First-principles data

## SiHI(ads) → SiI(ads) + H(ads) on Si-terminated CoSi$_{2}$(111)
rev-vdW-DF2 results
Si-H separation at the saddle point for the dissociating bond: 2.26 Å
magnitude of the imaginary frequency at the transition state in the rigid-slab approximation: 187 1/cm
Q$_{ads}$^TS (Bader, net): -0.48 e
change in forward activation energy on including zero-point energy: -0.07 eV

## a regular Hf-O bond near the interface of orthorhombic Hf0.5Zr0.5O2(100) on amorphous SiO2, 0.2 Å into the orthorhombic Hf0.5Zr0.5O2 from interface 1, total charge 0, reaction: Hf-O + H2 → Hf-H + H-O
r2SCAN+rVV10 results
remark: one path at one site in one model; not checked against measurements
E$_{IS}$ relative to neutral site + H$_{2}$(g): -0.16 eV
TS energy referenced to the separated reactants, neutral site and gas-phase H$_{2}$: 2.29 eV
ΔE$_{FS}$ vs. neutral site + H$_{2}$(g): 0.38 eV

## polar dissociation of an isolated Ru(CO)(N$_{2}$) molecule to Ru(N$_{2}$)⁻ and CO⁺ by electron impact
CCSD(T)//ωB97X-D3(BJ) results
remark: not checked against measurements
thermodynamic threshold energy at 0 K: 15.11 eV

## wet-chemical scission of the organosilicate low-k model compound Si(CH$_{3}$)$_{3}$–OSiH$_{3}$ at its Si–O bond by HF$_{2}$⁻ plus NH$_{4}$⁺ in aqueous medium, 3 more waters included explicitly, 1 mol dm⁻³ etchant with its components already associated, proceeds directly with no adduct
r2SCAN-D4/SMD//B3LYP-D4 results
remark: this method missed its lab check
reactant-complex free energy at 25 °C, referenced to the free reactants: 33.8 kJ mol⁻¹
Gibbs free energy of the transition state (Si–F formation, Si–O cleavage and H transfer) relative to the separated reactants at 25 °C: 77.1 kJ mol⁻¹
ΔG(separated reactants → product complex) at 25 °C: 18.1 kJ mol⁻¹

## amorphous HfO$_{2}$ with 6.7 OH/nm², (1,3-cyclohexadiene)(p-cymene)ruthenium adsorbed, lateral cell area: 1.19 nm²
r2SCAN+rVV10 results
remark: one patch of a glass that a learned potential made
adsorption-induced change in cell dipole moment, positive with the positive end outward: 0.06 e Å
zero-point vibrational energy correction to E$_{ads}$: 0.02 eV
molar entropy of adsorption (harmonic) at 250 °C and 1 bar: -205 J/(mol K)

## otherwise hydrogen-covered 4H-SiC(0001), reaction CH3Cl(g) → CH3* + Cl* (dissociative adsorption) at two neighbouring top atoms (bare Si and bare Si), 0.98 nm² slab cell
transition-state theory on HSE06-D3(BJ)//r2SCAN+rVV10 results
remark: r2SCAN+rVV10 missed its lab check on barriers; a spin crossing wasn't calculated; its electronic state is in doubt
log10 of the reaction rate per free site in s⁻¹ from the gas at 1 Torr and 1100 °C: 4.0
log10 of the reaction rate per free site in s⁻¹ from the gas at 1 Torr and 1350 °C: 4.1
log10 of the reaction rate per free site in s⁻¹ from the gas at 1 Torr and 1600 °C: 4.2

## second transition state for cleavage of the Si-N bond in the silicon nitride cluster model SiF$_{3}$-NH$_{2}$ by aqueous HF$_{2}$⁻, 3 further explicit waters, etchant at 1 mol/L, associative path; at this point: 2 H transfers
B3LYP-D4/C-PCM results
d(Si–N) for the bond to the leaving group: 1.770 Å
imaginary frequency magnitude: 778 1/cm

## [MnF(H$_{2}$O)$_{5}$]⁺ + F⁻ ⇌ [MnF$_{2}$(H$_{2}$O)$_{4}$] + H$_{2}$O in water
PBE0-D3(BJ)/SMD//B3LYP-D4 with no outer waters results
remark: the same calculation in ωB97M-V/SMD missed its lab check; the method's mean absolute error on like measurements is 8.8 log units
log₁₀ K$_{bind}$ (25 °C): 10.5

## isolated K⁰–Rh⁰ atom pair, lowest electronic state found, relative to the separated-atom limit
scalar-relativistic ωB97M-V results
remark: not checked against measurements
V(r = 0.25 Å): 9007.4 eV
V(r = 0.3 Å): 5999.2 eV
V(r = 0.35 Å): 4105.3 eV
V(r = 0.4 Å): 2853.6 eV
V(r = 0.45 Å): 2051.3 eV
V(r = 0.5 Å): 1513.9 eV

## amorphous SiO2 surface with 4.1 OH groups per nm² after chemisorption of Mo(CO)6 as Mo(CO)5* with elimination of CO, reaction Mo(CO)5* + H2 → Mo(CO)4(H2)* + CO, 1.45 nm² of surface per supercell
HSE06-D3(BJ)//r2SCAN+rVV10 results
remark: not checked against measurements; a higher saddle may lie on the way; an unconfirmed saddle; one patch of a glass that a learned potential made; the slab has a lower form
reaction barrier from the adsorbed state: 1.10 eV
transition-state energy referenced to the reactants at infinite separation: 0.99 eV

## gaseous AlCl3(SMe2)⁻, doublet, in loosely held pieces, anion of: trichloro(dimethyl sulfide)aluminium
ωB97X-D3(BJ) results
energy of zero-point vibrations: 2.044 eV

## H-saturated Si(100)-2×1 (two H per dimer, one on each Si), band of the twist of CH2 bonded to C and N (3 modes per cell) at the reacting site after the step Si-H* + Hf(NEtMe)4 → Si-Hf(NEtMe)3* + HNEtMe, lateral cell size 1.2 nm²
rev-vdW-DF2 results
remark: the product may have lower forms
intensity-weighted mean harmonic frequency: 1291 1/cm

## thallium-doped SiGe (F-43m) with a dopant concentration of 3.7×10²⁰ atoms/cm³ (1.56% of the germanium replaced), ordered alloy, neutral dopants in a periodic supercell, undoped r2SCAN lattice parameters, without SOC
LAK on r2SCAN geometries results
remark: not checked against measurements
penetration of the Fermi level into the valence band of the impurity-free host with as many holes in a uniform negative background: 0.187 eV

## cleavage of fluorine from surface-bound SiFI3, with SiI3 and F both staying adsorbed, on Mo3Si(110) terminated by silicon
r2SCAN+rVV10//rev-vdW-DF2 results
remark: the same calculation in rev-vdW-DF2 missed its lab check
activation energy from the adsorbed reactant: 1.83 eV
E$_{a}$,app (from the gas-phase reactant): -0.45 eV

## amorphous InGaZnO4 of low density (5.24 g/cm³), O atom (bonded to 1 In and 2 Ga; 2.94 Å from the defect) at interstitial H (charge -1; as a hydroxyl; nearest metals Ga at 2.4 Å, Zn at 2.5 Å, Ga at 2.6 Å, Zn at 2.6 Å and Zn at 3.0 Å)
LAK on r2SCAN geometries results
remark: such values missed their lab check; a learned potential made the glass; metals trap two of the electrons, and in HSE06 such forms are almost never as stable as charge +1; includes a lasting rearrangement of the glass
NQCC C_Q for ¹⁷O: 4.42 MHz

## heavily hydrogen-doped β-Ga$_{2}$O$_{3}$ (C2/m) with dopants occupying 2.78% of the oxygen sites (1.6×10²¹ atoms/cm³), periodic supercell, dopant charge state q = 0, site next to 3 Ga (1 on tetrahedral sites), undoped r2SCAN cell parameters, site point group m, SOC not included
LAK on r2SCAN geometries results
remark: not checked against measurements; another form is close in energy, and other methods may prefer it
host-core-aligned shift of the valence band maximum (VBM) with doping: -0.047 eV
spectral weight retained by the valence band edge: 90 %
H contribution to the valence band maximum: 0.0 %
ΔE$_{CBM}$ (doped minus undoped, host cores aligned): 0.169 eV
retained spectral weight at the conduction band minimum (CBM): 93 %
atom-projected weight of H at the conduction band edge E$_{C}$: 1.7 %

## zinc-blende gallium arsenide, Ga-site Pt (Pt$_\text{Ga}$), M$_{tot}$ = 2 μ_B at q = +1, M$_{tot}$ = 3 μ_B at q = 0
HSE06 + one-dimensional multiphonon theory results
remark: the spin is unsure; from an extrapolated curve; such values missed their lab check badly, and real capture can be far faster
direct nonradiative multiphonon hole capture cross section at T = 300 K, initial charge state 0: 1.7e-14 cm²
direct nonradiative multiphonon hole capture cross section at T = 150 K, initial charge state 0: 1.1e-14 cm²
direct nonradiative multiphonon hole capture cross section at T = 450 K, initial charge state 0: 1.9e-14 cm²
hole capture coefficient C$_{p}$ at 300 K by direct multiphonon capture, initial charge state 0: 2.6e-07 cm³/s
E$_{a}$ of the hole-capture cross-section σ$_{p}$(T) around 300 K (initial charge state q = 0): 0.01 eV

## a (001) superlattice of rock-salt MgO and BeO, 5 and 1 cation planes in turn, stress-free, space group P21
r2SCAN+rVV10 results
remark: not checked against measurements; functionals give different space groups
average Mg–ligand bond length: 2.088 Å
minimum bond length around Mg: 1.988 Å
ECoN(Mg): 5.9
maximum displacement d$_{max}$ of Mg from its ideal site: 0.13 Å
average Be–ligand bond length: 1.592 Å
minimum bond length around Be: 1.557 Å

## IrCl3 adspecies on the Si-terminated (011) surface of IrSi (cell axes b < a < c)
RPBE//rev-vdW-DF2 results
remark: the same calculation in rev-vdW-DF2 missed its lab check on binding energies; a bond is so stretched that an adsorbate may be little more than its pieces; some starts fell apart, so it may be short-lived
adsorption Gibbs free energy ΔG$_{ads}$(T, p) at T = 200 °C and p = 10 Pa, harmonic approximation: -1.92 eV
adsorption Gibbs free energy ΔG$_{ads}$(T, p) at T = 300 °C and p = 10 Pa, harmonic approximation: -1.64 eV
adsorption Gibbs free energy ΔG$_{ads}$(T, p) at T = 400 °C and p = 10 Pa, harmonic approximation: -1.36 eV

## Ru(0001)-p(2×2)-O (θ = 1/4, hcp sites), C atom (bonded to H, 2 C and Mg; one of 5 alike) of intact adsorbed MgCp2, surface concentration Γ = 0.99 nm⁻²
r2SCAN ΔSCF on r2SCAN+rVV10 geometries results
remark: not checked against measurements; partly dissociated, with a bond stretched by over 18%
core-level C 1s binding-energy shift (relative to C bonded to H, 2 C and Mg in gaseous MgCp2, after adding the adsorbate-free surface's work function): -0.60 eV
initial-state part of the C 1s shift (relative to C bonded to H, 2 C and Mg in gaseous MgCp2, after adding the adsorbate-free surface's work function): 1.29 eV
final-state (screening) part of the C 1s shift (relative to C bonded to H, 2 C and Mg in gaseous MgCp2, after adding the adsorbate-free surface's work function): -1.89 eV

## O/Rh(111) adlayer system with atomic O, simulation cell of 1.01 nm² in the surface plane
optB88-vdW//rev-vdW-DF2 results
average formation energy per adsorbate with respect to O$_{2}$ gas, 1.0 adsorbates/nm²: -2.23 eV
average formation energy per adsorbate with respect to O$_{2}$ gas, 4.0 adsorbates/nm²: -2.16 eV
average formation energy per adsorbate with respect to O$_{2}$ gas, 6.0 adsorbates/nm²: -2.05 eV
average formation energy per adsorbate with respect to O$_{2}$ gas, 7.9 adsorbates/nm²: -1.98 eV
average formation energy per adsorbate with respect to O$_{2}$ gas, 9.9 adsorbates/nm²: -1.81 eV
average formation energy per adsorbate with respect to O$_{2}$ gas, 11.9 adsorbates/nm²: -1.64 eV

## a-In–Ga–Zn–O with cation ratio In:Ga:Zn = 4:2:3, O atom (neighbours Zn at 1.91 Å (which has 4 O), Zn at 2.04 Å (5 O), In at 2.12 Å (6 O)), quenched structure 4 without defects, reorganized into a lower-energy form, spectrum broadened by 1 eV, energy scale aligned using the measured ZnO peak
LAK with a full core hole on r2SCAN geometries results
remark: not checked against measurements; a learned potential made the glass
oxygen K-edge photoabsorption cross section at peak 1 of 3: 0.95 Mb
σ$_{peak}$ (O K-edge, 2nd of 3 peaks): 0.45 Mb
O K-edge absorption cross section at the 3rd of 3 peaks: 0.43 Mb

## bare molybdenum(110), reaction GaMe3 → C3H8Ga* + H* (by C-H scission; GaMe3 = trimethylgallium) at a full inhibitor layer of butanethiol (bound by BuSH → C4H9S* + ½ H2; 5.9 per nm²), less one molecule per cell,, lateral cell area: 1.54 nm²
r2SCAN+rVV10 results
Bader charge of the reacting Mo atom at the transition state: 0.29 e
Bader charge of the reacting C atom at the transition state: -0.67 e
Bader charge of the reacting H atom at the transition state: -0.12 e

## LiCu2Ge (Fm-3m), r2SCAN structure
HSE06 + Boltzmann transport with a constant mean free path results
remark: not checked against measurements
transverse orbital magnetoresistance Δρ/ρ at Bλ = 100 T nm (averaged over three axes): 0.63 %
transverse orbital magnetoresistance Δρ/ρ at Bλ = 1000 T nm (averaged over three axes): 20 %
relative resistivity change from orbital motion in a longitudinal magnetic field, averaged over three axes at Bℓ = 100 T nm: 0.48 %
relative resistivity change from orbital motion in a longitudinal magnetic field, averaged over three axes at Bℓ = 1000 T nm: 15 %

## TS for inward diffusion of N at Ta(110), N coverage 1.6 atoms/nm², between the most stable subsurface sites at depths of up to 2.15 Å and 2.15–4.3 Å
rev-vdW-DF2 results
N height above the topmost atoms of the clean surface: -2.81 Å
d$_{min}$(N–Ta): 1.99 Å
Bader charge on N: -1.55 e

## S substituting for Ni at the coincidence interface of Pnma NiSi(010) with Ta-terminated WC-type TaN(0001), solute substitution for Ni at a distance of 0.6 Å from the interface plane, one solute per 1.42 nm², 5:19 surface-cell coincidence, 7.4° rotation, strain on TaN 3.5% and -3%
DFT (r2SCAN) results
remark: not checked against measurements; an idealized interface, with no sites tried inside the TaN
solute segregation energy, referenced to a substitutional site in bulk NiSi (negative values favour segregation): -1.90 eV

## sphalerite-type GaN with 12.5% Be occupancy of the cation sites and a compensating vacancy fraction of 4.17% on the N sites, fully relaxed, single Ga$_{42}$Be$_{6}$N$_{46}$ SQS
DFT (LDA) results
remark: not checked against measurements
relative energy (wurtzite phase = 0): 32.4 meV per formula unit

## the gas-phase reaction BH2N(C(CH3)(NCH3))(CH3) → BH2N(C(CH3)(N))(CH3) + CH3
PBE0-D3(BJ) results
remark: not checked against measurements
ΔH_298K of reaction: 324.5 kJ mol⁻¹
reaction entropy at 298 K and 1 bar: 146 J/(mol K)

## gaseous SF3, name: sulfur trifluoride
ωB97M-V//ωB97X-D3(BJ) results
energy of the optimised cation relative to the vertically ionised molecule: -2.97 eV
anion energy change on optimisation from the neutral molecule's geometry: -0.78 eV

## one F atom replacing one O atom in amorphous In-Ga oxide (In:Ga atomic ratio 1:1), averaged over sites, E$_{F}$ = CBM, ½F$_{2}$ and ½O$_{2}$ references
DD-PBE0 results
remark: a learned potential made the glass; not checked against measurements; some sites trap no further electrons
E$_{form}$, charge state +1: -0.30 eV

## gaseous TeMe(SMe)
PBE0-D3(BJ) results
distance from the central Te to the ligand C atom: 2.141 Å
distance from the central Te to the ligand S atom: 2.363 Å
IAO partial charge of the central Te atom: 0.29 e
atoms-in-molecules (AIM) charge of the central Te atom: 0.48 e

## an isolated pair of neutral B and Cu atoms, lowest electronic state found, relative to the separate atoms
scalar-relativistic CCSD(T) results
remark: not checked against measurements
V(r = 0.1 Å): 10240.5 eV
V(r = 0.125 Å): 7124.6 eV
V(r = 0.15 Å): 5174.6 eV
V(r = 0.2 Å): 2943.7 eV
V(r = 0.25 Å): 1805.2 eV
V(r = 0.3 Å): 1181.2 eV